DFT results

[DFT-r2SCAN] Mn solute atom at the [1-10]-axis Σ11 symmetric tilt CSL boundary on the (113) plane of fcc Cu, solute swapped for a Cu atom 2.2 Å from the plane of the boundary, one per 0.85 nm² of boundary area (remark: this method missed its lab check): solute segregation energy, referenced to a substitutional site in bulk Cu (negative values favour segregation) = -0.02 eV